Relaxed structures from a DFT study of ZrCp(NMe2)3 adsorbed on bare CoSi2(111), ending in a Si-Co-Si trilayer

They can include metastable forms and reference structures, such as a clean host or a free molecule. Learned potentials proposed many of the starting structures, and made any amorphous part.

A slab (C11Co27H23N3Si54Zr), relaxed in r2SCAN+rVV10 with the first 27 atoms held:
119
Lattice="11.2586 0 0 -5.6293 9.7502 0 0 0 32" pbc="T T F"
Si 0 0 5
Si 3.753 0 5
Si 7.506 0 5
Si -1.876 3.25 5
Si 1.876 3.25 5
Si 5.629 3.25 5
Si -3.753 6.5 5
Si 0 6.5 5
Si 3.753 6.5 5
Co 0 2.167 5.766
Co 3.753 2.167 5.766
Co 7.506 2.167 5.766
Co -1.876 5.417 5.766
Co 1.876 5.417 5.766
Co 5.629 5.417 5.766
Co -3.753 8.667 5.766
Co 0 8.667 5.766
Co 3.753 8.667 5.766
Si 1.876 1.083 6.532
Si 5.629 1.083 6.532
Si 9.382 1.083 6.532
Si 0 4.333 6.532
Si 3.753 4.333 6.532
Si 7.506 4.333 6.532
Si -1.876 7.583 6.532
Si 1.876 7.583 6.532
Si 5.629 7.583 6.532
Si 0.003 2.148 8.044
Si 3.759 2.162 8.048
Si 7.508 2.163 8.048
Si -1.888 5.42 8.043
Si 1.893 5.423 8.044
Si 5.633 5.421 8.04
Si -3.755 8.66 8.04
Si 0.003 8.667 8.048
Si 3.761 8.662 8.04
Co 1.887 1.07 8.846
Co 5.634 1.081 8.839
Co 9.383 1.073 8.848
Co 0.004 4.329 8.806
Co 3.766 4.33 8.848
Co 7.5 4.329 8.846
Co -1.877 7.585 8.845
Co 1.885 7.59 8.846
Co 5.633 7.581 8.842
Si 1.886 3.243 9.54
Si 9.381 3.244 9.548
Si 0.005 6.502 9.542
Si 7.509 -0.001 9.623
Si 5.634 3.243 9.625
Si 3.762 6.499 9.62
Si 7.505 6.498 9.62
Si -1.868 9.746 9.62
Si 5.633 9.741 9.622
Si 1.908 1.055 11.146
Si 5.637 1.08 11.113
Si 0.005 4.324 11.077
Si 7.484 4.314 11.146
Si -1.873 7.606 11.148
Si 1.889 7.61 11.145
Si 5.637 7.576 11.128
Si 9.367 1.06 11.15
Si 3.79 4.316 11.152
Co -1.859 3.25 11.818
Co 1.87 3.25 11.806
Co 0.006 6.479 11.809
Co 3.818 0.021 11.945
Co -3.744 6.492 11.911
Co 3.756 6.493 11.913
Co -5.623 9.749 11.916
Co 7.457 0.033 11.953
Co 5.636 3.182 11.955
Si -1.864 5.401 12.448
Si 1.868 5.412 12.446
Si 0.01 2.173 12.461
Si 5.637 5.413 12.54
Si -3.753 8.663 12.532
Si 3.759 8.658 12.532
Si 3.681 2.191 12.629
Si 0.02 8.581 12.634
Si 7.577 2.205 12.654
Zr 5.612 1.08 14.395
H -2.01 7.846 14.411
N 3.675 2.231 14.489
N 7.631 2.209 14.518
H 4.067 4.307 14.543
N -0.012 8.539 14.496
H 9.094 0.675 14.569
H 8.207 4.232 14.77
H 1.528 7.123 14.839
H 3.14 0.226 14.934
H 1.785 1.335 14.877
H 2.404 3.845 14.939
H 6.472 3.947 14.918
H 2.059 8.799 14.868
H 9.683 2.285 14.992
C -1.13 7.747 15.047
C 8.84 1.595 15.096
C 3.456 3.57 15.066
H -0.846 6.69 15.065
C 2.832 1.246 15.192
C 7.454 3.532 15.151
C 1.244 8.133 15.157
H 3.708 3.558 16.124
H -1.378 8.082 16.053
H 8.695 1.385 16.159
H 7.571 3.434 16.23
H 1.121 8.152 16.239
H 2.925 1.392 16.269
H 6.931 0.869 16.679
C 5.866 1.021 16.852
H 5.736 3.271 17.077
C 5.373 2.294 17.349
C 5.137 0.021 17.607
H -0.296 8.711 17.601
C 4.351 2.055 18.241
C 4.212 0.646 18.408
H 3.759 2.811 18.74
H 3.507 0.155 19.065

A slab (C11Co27H23N3Si54Zr), relaxed in rev-vdW-DF2 with the first 27 atoms held:
119
Lattice="11.3464 0 0 -5.6732 9.8263 0 0 0 32.2496" pbc="T T F"
Si 0 0 5.039
Si 3.782 0 5.039
Si 7.564 0 5.039
Si -1.891 3.275 5.039
Si 1.891 3.275 5.039
Si 5.673 3.275 5.039
Si -3.782 6.551 5.039
Si 0 6.551 5.039
Si 3.782 6.551 5.039
Co 0 2.184 5.811
Co 3.782 2.184 5.811
Co 7.565 2.184 5.811
Co -1.891 5.459 5.811
Co 1.891 5.459 5.811
Co 5.673 5.459 5.811
Co -3.782 8.735 5.811
Co 0 8.735 5.811
Co 3.782 8.735 5.811
Si 1.891 1.091 6.583
Si 5.673 1.091 6.583
Si 9.455 1.091 6.583
Si 0 4.367 6.583
Si 3.782 4.367 6.583
Si 7.564 4.367 6.583
Si -1.891 7.642 6.583
Si 1.891 7.642 6.583
Si 5.673 7.642 6.583
Si 0.003 2.166 8.106
Si 3.787 2.183 8.113
Si 7.567 2.183 8.112
Si -1.903 5.464 8.106
Si 1.909 5.468 8.107
Si 5.676 5.465 8.102
Si -3.786 8.729 8.102
Si 0.004 8.735 8.113
Si 3.791 8.731 8.101
Co 1.9 1.08 8.916
Co 5.679 1.091 8.906
Co 9.456 1.081 8.918
Co 0.004 4.365 8.873
Co 3.797 4.367 8.92
Co 7.558 4.366 8.917
Co -1.892 7.646 8.915
Co 5.676 7.641 8.913
Co 1.901 7.652 8.918
Si 1.899 3.271 9.626
Si 9.456 3.272 9.63
Si 0.006 6.553 9.626
Si 7.569 0.001 9.709
Si 5.678 3.273 9.71
Si 3.792 6.552 9.706
Si 7.562 6.551 9.702
Si -1.884 9.824 9.698
Si 5.676 9.818 9.704
Si 1.921 1.067 11.237
Si 5.68 1.093 11.194
Si 9.439 1.07 11.24
Si 0.007 4.363 11.166
Si 3.822 4.354 11.244
Si 7.539 4.353 11.238
Si 5.679 7.639 11.217
Si -1.89 7.671 11.238
Si 1.907 7.677 11.238
Co -1.875 3.279 11.914
Co 1.886 3.28 11.909
Co 0.006 6.539 11.909
Co 0.004 0.003 12.012
Co 3.855 0.031 12.044
Co -3.775 6.548 12.007
Co 3.785 6.549 12.014
Co 7.506 0.044 12.063
Co 5.679 3.2 12.062
Si 0.008 2.198 12.598
Si -1.876 5.45 12.581
Si 1.88 5.457 12.585
Si 5.68 5.459 12.672
Si -3.785 8.736 12.657
Si 3.785 8.733 12.668
Si 3.709 2.21 12.755
Si 7.64 2.227 12.777
Si 0.016 8.655 12.758
Zr 5.667 1.1 14.525
H -2.071 8.052 14.533
N 3.7 2.245 14.628
N -0.024 8.618 14.633
N 7.697 2.248 14.657
H 4.242 4.301 14.689
H 9.034 0.593 14.765
H 8.454 4.221 14.887
H 2.084 8.671 14.916
H 2.898 0.301 14.955
H 2.521 3.959 15.015
H 6.679 4.1 14.966
H 1.359 7.056 15.047
H 1.718 1.615 15.092
H 9.78 2.182 15.052
C 8.878 1.573 15.236
C 3.552 3.607 15.191
H -0.975 6.804 15.172
C -1.193 7.885 15.173
C 2.762 1.331 15.32
C 7.615 3.601 15.254
C 1.207 8.124 15.29
H -1.426 8.218 16.192
H 8.758 1.45 16.325
H 7.684 3.528 16.348
H 3.76 3.587 16.267
H 2.936 1.375 16.405
H 1.135 8.238 16.38
H 6.998 0.808 16.801
C 5.933 1.006 16.974
H 5.887 3.275 17.142
C 5.485 2.312 17.437
C 5.166 0.048 17.753
H -0.347 8.8 17.773
C 4.451 2.132 18.34
C 4.261 0.73 18.543
H 3.883 2.926 18.824
H 3.536 0.279 19.219

A slab (C11Co27H23N3Si54Zr), relaxed in vdW-DF2 with the first 27 atoms held:
119
Lattice="11.6053 0 0 -5.8027 10.0505 0 0 0 32.9856" pbc="T T F"
Si 0 0 5.154
Si 3.869 0 5.154
Si 7.737 0 5.154
Si -1.934 3.35 5.154
Si 1.934 3.35 5.154
Si 5.802 3.35 5.154
Si -3.869 6.7 5.154
Si 0 6.7 5.154
Si 3.869 6.7 5.154
Co 0 2.234 5.944
Co 3.869 2.234 5.944
Co 7.737 2.234 5.944
Co -1.934 5.584 5.944
Co 1.934 5.584 5.944
Co 5.802 5.584 5.944
Co -3.869 8.934 5.944
Co 0 8.934 5.944
Co 3.869 8.934 5.944
Si 1.934 1.116 6.733
Si 5.802 1.116 6.733
Si 9.671 1.116 6.733
Si 0 4.466 6.733
Si 3.869 4.466 6.733
Si 7.737 4.466 6.733
Si -1.934 7.817 6.733
Si 1.934 7.817 6.733
Si 5.802 7.817 6.733
Si 0.005 2.21 8.294
Si 3.875 2.229 8.292
Si 7.741 2.229 8.29
Si -1.945 5.584 8.295
Si 1.958 5.589 8.295
Si 5.807 5.584 8.281
Si -3.869 8.926 8.283
Si 0.007 8.931 8.292
Si 3.878 8.927 8.281
Co 1.952 1.102 9.128
Co 5.812 1.113 9.085
Co 9.664 1.102 9.128
Co 0.008 4.46 9.085
Co 3.891 4.456 9.133
Co 7.726 4.454 9.129
Co -1.93 7.824 9.126
Co 1.944 7.829 9.13
Co 5.807 7.812 9.11
Si 1.945 3.343 9.874
Si 9.674 3.343 9.867
Si 0.007 6.698 9.863
Si 3.881 6.697 9.921
Si 7.735 6.698 9.912
Si 5.807 10.038 9.915
Si 5.808 3.338 9.973
Si -1.923 10.046 9.955
Si 1.938 10.048 9.969
Si 5.812 1.108 11.388
Si 0.017 4.453 11.448
Si 1.978 1.075 11.517
Si 9.646 1.075 11.518
Si 3.928 4.441 11.525
Si 7.699 4.437 11.519
Si 5.814 7.806 11.475
Si -1.932 7.854 11.516
Si 1.96 7.857 11.518
Co -1.926 3.339 12.205
Co 1.95 3.338 12.218
Co 0.013 6.694 12.202
Co -3.86 6.689 12.254
Co 3.88 6.692 12.266
Co -5.797 10.042 12.259
Co 3.98 0.046 12.368
Co 7.643 0.057 12.394
Co 5.81 3.217 12.398
Si 0.011 2.243 12.913
Si -1.912 5.567 12.887
Si 1.925 5.572 12.907
Si 5.812 5.565 12.987
Si -3.865 8.931 12.965
Si 3.864 8.931 12.983
Si 0.017 8.839 13.146
Si 3.789 2.252 13.165
Si 7.826 2.271 13.166
Zr 5.812 1.114 14.945
H -2.134 8.398 15.048
N 3.774 2.276 15.074
N 7.898 2.299 15.075
N -0.033 8.789 15.053
H 4.518 4.279 15.235
H 2.711 0.437 15.345
H 9.128 0.557 15.278
H 2.087 8.693 15.339
H 2.764 4.121 15.432
H 6.981 4.217 15.366
H 8.752 4.24 15.356
H 9.993 2.089 15.454
H -1.128 7.008 15.48
H 1.254 7.147 15.533
H 1.736 1.888 15.598
C -1.248 8.09 15.599
C 9.058 1.565 15.683
C 3.73 3.66 15.664
C 7.872 3.674 15.681
C 1.184 8.223 15.729
C 2.725 1.444 15.76
H -1.388 8.327 16.65
H 3.86 3.602 16.741
H 2.933 1.399 16.829
H 8.944 1.516 16.768
H 7.891 3.598 16.768
H 1.128 8.383 16.807
H 7.138 0.781 17.305
C 6.087 1.034 17.45
H 6.163 3.296 17.706
C 5.718 2.354 17.976
C 5.262 0.093 18.212
H -0.442 9.071 18.196
C 4.68 2.202 18.878
C 4.402 0.799 19.031
H 4.164 3.003 19.39
H 3.66 0.374 19.692
